Computed values

Compound  Space group  System  Method  Remark  Formation enthalpy [eV]  measured
AlBN₂  P3m1  Vac_N[0] (next to 1 B), 36-atom cell, from the pure elements  DFT (LDA)  doubtful: it includes the strain energy of another functional's geometry  5.26  -
HfSn₂SiO₈  Cmm2  Vac_O[0] (site 4 of 4), 24-atom cell, from the pure elements  DFT-PBE  -  3.50  -
SiGe7  P-43m  neutral Ge vacancy (next to 4 Ge), 64-atom cell, Ge-rich  DFT-PBEsol  doubtful: it includes the strain energy of another functional's geometry  2.48  -
Sn2GeSi  R3m  neutral Ge vacancy, 28-atom cell, from the pure elements  PBE+D3(BJ)  doubtful: it includes the strain energy of another functional's geometry  1.32  -
MoSTe  P3m1  Vac_Mo[0] (site 2 of 4), 36-atom cell, from the pure elements  DFT (LDA)  doubtful: it includes the strain energy of another functional's geometry  3.85  -
wurtzite InP  P6₃mc  Pᵢ[0], 36-atom cell, P-rich  DFT-PBEsol  -  2.63  -
InGaN₂  P3m1  Vac_In[0], 36-atom cell, from the pure elements  PET-OMat-S (machine-learned potential)  -  5.88  -
C  Fd-3m  neutral C vacancy, 54-atom cell, from the pure elements  DFT-PBE  -  6.04  C (graphite, P63/mmc): vacancy formation energy = 7 eV (for C)